{"formula": "V₂SiO₄", "sg": "Fd3̄m", "case": "300 K", "xc": "r2SCAN+U", "κ_lat [W/(m K)]": 39, "lattice thermal conductivity κl in the absence of isotopic disorder [W/(m K)]": 40, "polycrystalline lattice thermal conductivity (100 nm grain size) [W/(m K)]": 19, "phononic thermal diffusivity [mm²/s]": 14, "CV [MJ/(m³ K)]": 2.84, "heat-capacity-weighted anharmonic phonon linewidth as a percentage of frequency": 0.64}
{"formula": "CdAs2", "sg": "I4122", "case": "at 300 K", "xc": "r2SCAN+rVV10", "κ_lat [W/(m K)]": 3.6, "lattice thermal conductivity κl in the absence of isotopic disorder [W/(m K)]": 3.7, "polycrystalline lattice thermal conductivity (100 nm grain size) [W/(m K)]": 2.2, "phononic thermal diffusivity [mm²/s]": 2.3, "CV [MJ/(m³ K)]": 1.58, "heat-capacity-weighted anharmonic phonon linewidth as a percentage of frequency": 1.8}
{"formula": "calcium platinum oxide (Ca₂Pt₃O₈)", "sg": "R3̄m", "case": "300 K", "xc": "r²SCAN", "lattice thermal conductivity along the a axis [W/(m K)]": 32, "lattice thermal conductivity κl in the b direction [W/(m K)]": 32, "lattice part of the thermal conductivity along c [W/(m K)]": 16}
{"formula": "titanium tin oxide (TiSnO₄)", "sg": "Cm", "case": "600 K", "xc": "r²SCAN", "lattice thermal conductivity along the a axis [W/(m K)]": 4.3, "lattice thermal conductivity κl in the b direction [W/(m K)]": 5.1, "lattice part of the thermal conductivity along c [W/(m K)]": 3.7}
{"formula": "Al₂AsP", "sg": "I4̄2d", "case": "600 K", "xc": "r²SCAN", "lattice thermal conductivity along the a axis [W/(m K)]": 20, "lattice thermal conductivity κl in the b direction [W/(m K)]": 20, "lattice part of the thermal conductivity along c [W/(m K)]": 19}
{"formula": "Gd3CuSiS7", "sg": "P63", "case": "at 300 K", "xc": "r²SCAN", "κ_lat [W/(m K)]": 2.3, "lattice thermal conductivity κl in the absence of isotopic disorder [W/(m K)]": 2.3, "polycrystalline lattice thermal conductivity (100 nm grain size) [W/(m K)]": 1.5, "phononic thermal diffusivity [mm²/s]": 1.3, "CV [MJ/(m³ K)]": 1.80, "heat-capacity-weighted anharmonic phonon linewidth as a percentage of frequency": 1.7}
{"formula": "CaBe2As2", "sg": "P-3m1", "case": "at 300 K", "xc": "r²SCAN", "κ_lat [W/(m K)]": 26, "lattice thermal conductivity κl in the absence of isotopic disorder [W/(m K)]": 26, "polycrystalline lattice thermal conductivity (100 nm grain size) [W/(m K)]": 16, "phononic thermal diffusivity [mm²/s]": 13, "CV [MJ/(m³ K)]": 2.02, "heat-capacity-weighted anharmonic phonon linewidth as a percentage of frequency": 0.61}
{"formula": "MgSnAsP", "sg": "Cc", "case": "300 K", "xc": "r2SCAN+rVV10", "κ_lat [W/(m K)]": 13, "lattice thermal conductivity κl in the absence of isotopic disorder [W/(m K)]": 13, "polycrystalline lattice thermal conductivity (100 nm grain size) [W/(m K)]": 5.2, "phononic thermal diffusivity [mm²/s]": 9.0, "CV [MJ/(m³ K)]": 1.45, "heat-capacity-weighted anharmonic phonon linewidth as a percentage of frequency": 0.87}
{"formula": "K3Ca2UTe6", "sg": "C2/m", "case": "at 300 K", "xc": "r2SCAN+rVV10", "κ_lat [W/(m K)]": 1.9, "lattice thermal conductivity κl in the absence of isotopic disorder [W/(m K)]": 1.9, "polycrystalline lattice thermal conductivity (100 nm grain size) [W/(m K)]": 1.4, "phononic thermal diffusivity [mm²/s]": 1.7, "CV [MJ/(m³ K)]": 1.13, "heat-capacity-weighted anharmonic phonon linewidth as a percentage of frequency": 1.7}
{"formula": "yttrium iron ruthenium oxide (Y₂FeRuO₇)", "sg": "Imma", "case": "300 K", "xc": "r2SCAN+U", "lattice thermal conductivity along the a axis [W/(m K)]": 3.1, "lattice thermal conductivity κl in the b direction [W/(m K)]": 3.0, "lattice part of the thermal conductivity along c [W/(m K)]": 2.9}
{"formula": "calcium tin oxide (Ca₃Sn₂O₇)", "sg": "Cmc2₁", "case": "300 K", "xc": "r²SCAN", "κ_lat [W/(m K)]": 4.8, "lattice thermal conductivity κl in the absence of isotopic disorder [W/(m K)]": 4.8, "polycrystalline lattice thermal conductivity (100 nm grain size) [W/(m K)]": 3.4, "phononic thermal diffusivity [mm²/s]": 1.9, "CV [MJ/(m³ K)]": 2.53, "heat-capacity-weighted anharmonic phonon linewidth as a percentage of frequency": 2.0}
{"formula": "iridium phosphide (IrP₂)", "sg": "P2₁/c", "case": "600 K", "xc": "r²SCAN", "lattice thermal conductivity along the a axis [W/(m K)]": 22, "lattice thermal conductivity κl in the b direction [W/(m K)]": 24, "lattice part of the thermal conductivity along c [W/(m K)]": 25}